{"formula": "ScPd2In7", "sg": "I4/mmm", "case": "(100) surface, 4.5 Å film", "xc": "GGA-PBEsol", "theoretical band gap [eV]": 0.00}
{"formula": "Ru4AuAl5", "sg": "P4/mmm", "case": "(101) surface, 8.9 Å film", "xc": "r²SCAN", "mean distance to the nearest neighbour [Å]": 2.515, "distance between the film's outermost nuclei [Å]": 8.262, "shortest distance between two atoms [Å]": 2.449}
{"formula": "orthorhombic Al2GaIn2As5", "sg": "Imm2, no. 44", "case": "(010)-oriented surface, 6.2-Å-thick slab", "xc": "r²SCAN+D4", "ionization energy [eV]": 5.20}
{"formula": "tetragonal NpOS", "sg": "P4/nmm, no. 129", "xc": "GGA-PBEsol", "net magnetic moment [μB/atom]": 1.00}
{"formula": "tetragonal Ag4HfMg5", "sg": "P4/mmm, no. 123", "case": "neutral Mg vacancy defect (site 2 of 3), 40-atom cell, chemical potentials of the pure elements", "xc": "SevenNet-l3i5 (machine-learned potential)", "formation energy [eV]": 1.11}
{"formula": "tetragonal AgPtY2", "sg": "P4/mmm, no. 123", "case": "neutral Ag antisite on the Pt site, 32-site supercell", "xc": "N12", "density of states within about 0.4 eV of the Fermi level [states/eV per atom]": 0.724}
{"formula": "hexagonal SnMn3", "sg": "P6_3/mmc, no. 194", "case": "(10-10)-oriented surface, 4.6-Å-thick slab", "xc": "PBEsol+SOC", "remark": "doubtful", "surface energy [J/m2]": 1.13}
{"formula": "Sc2RhPd", "sg": "P4/mmm", "case": "Ni substituting for Pd, 1 in 8", "xc": "HSE", "density of states within about 0.4 eV of the Fermi level [states/eV per atom]": 0.428}
{"formula": "Zr2CuTe4", "sg": "Fd-3m", "case": "neutral Zr-on-Cu antisite, 28-atom cell", "xc": "r²SCAN", "mean outward shift of the defect site's first shell of neighbours [Å]": 0.200, "largest shift of a host atom [Å]": 0.374}
{"formula": "cubic GaFe3", "sg": "Pm-3n, no. 223", "case": "Pb-on-Ga substitution, 1 in every 8 substituted", "xc": "GGA-PBEsol", "lattice constant a [Å]": 4.568, "mean distance from the doped site to its 12 nearest neighbours [Å]": 2.666, "change in volume per atom [%]": 2.634}
{"formula": "orthorhombic Pt5Mo", "sg": "Cmmm, no. 65", "case": "(010)-oriented surface, 11.8-Å-thick slab", "xc": "GGA-PBEsol", "density of states within about 0.2 eV of the Fermi level [states/eV per atom]": 1.260}
{"formula": "Pt4AuZn10", "sg": "C2/m", "xc": "HSE", "density of states within about 0.4 eV of the Fermi level [states/eV per atom]": 0.265}